Task: estimate the r2SCAN+rVV10 result for the band of the wag of OH2 bonded to Zr (mixed with the rock of OH2 bonded to Zr; 3 modes per cell) on hydroxylated (1̄11) face of monoclinic-phase ZrO₂ with singly coordinated OH at 2.3 nm⁻², bridging OH at 2.3 nm⁻² and molecular H₂O at 2.3 nm⁻² (1.3 nm² cell) (remark: such values missed their lab check in r2SCAN+rVV10).
Answer: harmonic frequency ω of the band's lowest-frequency mode 1048 cm-1 and maximum harmonic wavenumber among the band's modes 1053 cm-1

Q: What does r2SCAN + a Boltzmann size-effect model give for CuAu-type MgIn ((101) top surface, current along [010], single crystal with fully diffuse surfaces) (remark: not checked against measurements; its bulk resistivity comes from a calculation that missed its lab check)?
A: The ρ_film (5 nm, 295 K) is 9.07 μΩ-cm, the ρ_film (10 nm, 295 K) is 7.14 μΩ-cm and the ρ_film (20 nm, 295 K) is 6.09 μΩ-cm.

Q: What does PBE0-D3(BJ)//ωB97X-D3(BJ) give for the ionizing electron–Mo(PF₃)₂ collision producing Mo(PF₃) + PF₃⁺ + 2e in the gas phase (remark: not checked against measurements; a ground state's spin is unsure)?
A: The thermochemical threshold at 0 K is 12.75 eV.

Task: estimate the HISS result for one added water molecule (whole or as two hydroxyls) in amorphous In-Ga oxide (In:Ga = 1:1) (Fermi level at the conduction band minimum, against water vapour) (remark: a learned potential made the glass; not checked against measurements, and a related check on crystals missed; without dispersion).
Answer: standard deviation over sites beside voids of the formation energy (charge 0, as two hydroxyls) 0.25 eV and standard deviation over sites beside voids of the formation energy (charge 0, as a whole molecule) 0.31 eV

Task: estimate the transition-state theory on r2SCAN+rVV10 (no better than guessing on published processes) result for the initial uptake of tricarbonyl(trimethylenemethane)ruthenium after the inhibitor ethanol (100 Pa; a full layer wherever it stays) on clean Co(0001) vs. amorphous SiO₂ with 4.1 OH/nm² (precursor at 10 Pa) (remark: this method missed its lab check on sticking probabilities; first steps on ideal surfaces, not a film's selectivity; one patch of a glass that a learned potential made; the reference surface relaxed to a lower form; the slab has a lower form; this approach missed its lab check on selectivity; uptake on Co(0001) is rough).
Answer: decadic logarithm of the uptake rate ratio r(Co(0001))/r(SiO₂) at 150 °C -8.6

Task: estimate the rev-vdW-DF2 result for the band of the scissor of NH2 bonded to Si (2 modes per cell) at the reacting site before the step N-H* + SiMe3Cl → N-SiMe3* + HCl on β-Si₃N₄(0001) with surface densities of 6.0 nm⁻² for NH₂ and 6.0 nm⁻² for NH (1.5 nm² cell) (remark: such values missed their lab check in r2SCAN+rVV10).
Answer: intensity-weighted centroid of the harmonic frequencies 1479 cm-1

Q: What does ωB97M-V/SMD//B3LYP-D4 with no outer waters give for the aqueous conversion of [LaF2(H2O)6]⁺ (dodecahedral, singlet) to [LaF2(H2O)4]⁺ (octahedral, singlet) (balanced by liquid water) (remark: not checked against measurements)?
A: The Gibbs energy change under standard-state conditions at 25 °C is 7.8 kJ mol⁻¹.

Task: estimate the HSE06 hybrid DFT result for orthorhombic Nb₇B₆C₃ (Cmmm) (r2SCAN structure, axes a < c < b).
Answer: product of bulk resistivity and electron mean free path for current along a, with constant mean free path 19.7 ×10⁻¹⁶ Ω m², b-axis ρ₀λ figure of merit in the constant-mean-free-path approximation 51.2 ×10⁻¹⁶ Ω m², ρλ along the c axis at constant λ 21.5 ×10⁻¹⁶ Ω m² and constant-mean-free-path ρλ (harmonic mean over the three principal axes) 25.7 ×10⁻¹⁶ Ω m²